Ba4SnSbO [Cmcm] / r2SCAN+rVV10 (remark: metallic, and in good metals electrons carry most of the heat) / Pugh ratio (K/G) 2.03 / speed of longitudinal sound waves 3.24 km s⁻¹ / speed of sound (transverse waves) 1.77 km s⁻¹ / average speed of sound 1.97 km s⁻¹ / Debye temperature θ_D 177 K / κ_ph,min 0.34 W/mK